DFT results

optB88-vdW on rev-vdW-DF2 geometries run on bare monoclinic ZrO2(001), ordered monolayer of the sulfonic acid C10H5F17O3S (R-SO3H → RSO3* + H*, R = 1H,1H,2H,2H-perfluorodecyl, H* on a surface anion), 3.73 molecules per nm², 1 per cell (remark: this kind of calculation missed its lab check; such changes were mostly too negative; the surface may rebuild to a lower form) finished: Φ_coated − Φ_uncoated (step in E_vac at zero band bending) = 0.78 eV
r2SCAN+rVV10 run on clean W(110), band of the antisymmetric C-H stretch of CH3 bonded to C (the higher in wavenumber of 2 such; 2 modes per cell) at the reacting site after the step Ru(dmbd)(CO)3 → Ru(dmbd)(CO)2* + CO* (dmbd = 2,3-dimethylbutadiene), 1.1 nm² surface cell (remark: the product may have lower forms) finished: average interatomic distance in the bonds that stretch = 1.091 Å, Cartesian interatomic force constant along the bond = 30.5 eV/Å²
r2SCAN+rVV10//rev-vdW-DF2 run on reaction Ir(EtCp)(chd)* → Ir(chd)* + (EtCp)* on Ir(211), chd: 1,3-cyclohexadiene (remark: the same calculation in rev-vdW-DF2 missed its lab check; an adsorbate's ring lies on the surface, and has nearly left its metal) finished: reaction barrier measured from the adsorbed reactant = 0.11 eV
ωB97X-D3(BJ) run on exit-channel complex of the gas-phase Hf(CH3)3F + Al(CH3)3 → Hf(CH3)4 + Al(CH3)2F ligand exchange, singlet spin state finished: Al–F distance (bond formed in the reaction) = 1.84 Å, Mayer bond order of the new Al–F bond made by the reaction = 0.54
r2SCAN+rVV10 run on a shorted capacitor of monoclinic (P21/c) HfO2 (001) between O-ended RuO2(100) electrodes, 8 cation planes thick, clamped to the polar phase's lattice, twofold axis a along the polar phase's long axis, rutile RuO2 strained to fit the film, single domain, planes counted from an interface, mean of both sides (remark: not checked against measurements; an electrode reconstructed; an interface reacted) finished: DOS at the Fermi level in cation layer 1 = 0.042 per eV per cation, DOS at the Fermi level in cation layer 2 = 0.0020 per eV per cation, DOS at the Fermi level in cation layer 3 = 0.00019 per eV per cation, DOS at the Fermi level in cation layer 4 = 1.5e-05 per eV per cation
HSE06 ΔSCF on r2SCAN+rVV10 geometries run on hydroxylated wurtzite ZnO(10-10), with 3.0 terminal OH, 3.0 bridging OH and 3.0 H2O per nm², F atom (in F6Mo; bonded to Mo; one of 3 alike) of reacted MoF6 (turned into F6MoO (with O from the slab, on Zn)), coverage 0.75 per nm² (remark: not checked against measurements; other products may be lower) finished: F 1s core-electron binding energy shift (ΔCEBE) relative to F bound to Mo in an isolated MoF6 molecule = -3.93 eV
r2SCAN+rVV10 run on fluorine-terminated rutile SnO2(110), terminal F 4.7 nm⁻², bridging F 4.7 nm⁻², etch step *SnF2 + HCl(g) → *SnF2-Cl + H (on 1 O) (HCl splitting its H-Cl bond), Sn site with starting neighbours O 2.02, O 2.02, O 2.03, O 2.03, F 2.08, F 2.08 Å, cell area 1.29 nm² (remark: not checked against measurements; sensitive to the slab's thickness) finished: transition-state energy relative to the separated reactants = 0.98 eV, E_a,rev = 0.04 eV
DFT (r2SCAN) run on RuSi (Pm-3m), V migration by the vacancy mechanism, on Ru's site, paired with a vacancy of Ru, rich limits set by the pure elements or spontaneous vacancies, ignoring other compounds (remark: this method missed its lab check; an upper bound; diffusion in real samples may be far faster) finished: diffusion activation energy at the equilibrium vacancy concentration under Ru-rich conditions = 4.48 eV, diffusion activation energy at the equilibrium vacancy concentration under Si-rich conditions = 4.21 eV
r2SCAN ΔSCF on r2SCAN+rVV10 geometries run on bare AlN(10-10), surface Al atom (bonded to 3 N, and to N of the adsorbate; level with the adsorbate-free surface's top heavy atom; Al-N 1.85 to 1.97 Å, Al-adsorbate N 1.95 Å) beside reacted Ta(NMe2)5 (split into C8H24N4Ta (on Al and N) and C2H6N (on Al)), coverage 0.59 per nm² (remark: its lab check passed, but had no case like this; its calibration, in a metal, may not carry over; other products may be lower) finished: Al 2p3/2 binding energy (referenced to the vacuum level of the adsorbate-free surface, calibrated to one measured line) = 78.59 eV
HSE06 on r2SCAN geometries run on amorphous In-Ga-Zn-O (In:Ga:Zn = 2:1:3), In atom (bonded to 5 O; to 6 O without the defect; 2.50 Å from the defect) at an O vacancy (charge +2; the missing O was bonded to 3 In and 1 Zn; nearest metals In at 2.2 Å, Zn at 2.4 Å, In at 2.4 Å, In at 2.5 Å and Zn at 2.8 Å) (remark: such values missed their lab check, which had only other elements; a learned potential made the glass) finished: ¹¹⁵In quadrupolar coupling constant C_Q = 200 MHz
transition-state theory on r2SCAN+rVV10 with PBEsol's prefactor run on Re/Pd(111) (single adatom) (remark: this method missed its lab check on barriers; functionals disagree on its spin; the slab's magnetism may be an artefact; only a scale, as the barrier is under 3 kT) finished: single-path hopping rate in the most favourable direction at 100 °C = 2.6e+11 s⁻¹, single-path hopping rate in the most favourable direction at 250 °C = 5.5e+11 s⁻¹, single-path hopping rate in the most favourable direction at 400 °C = 8.3e+11 s⁻¹
DFT-PBEsol run on α-cristobalite SiO2(101) surface with 4.9 single silanol groups per nm², band of the O-H stretch of hydrogen-bonded OH bonded to Si (one mode per cell) at the reacting site after the step Hf-O-H* + SiMe3(NMe2) → Hf-O-SiMe3* + HNMe2 (earlier: HfCl4 binds at O-H and loses Cl as HCl, then H2O replaces the grafted group's Cl with OH, releasing HCl (three times)), 1.6 nm² surface cell (remark: not checked against measurements; another conformer than in r2SCAN+rVV10; a dipole slope is far from the other methods'; the product may have lower forms; rough, from few k-points) finished: sum of the two in-plane components of the infrared intensity per cell = 1400 km/mol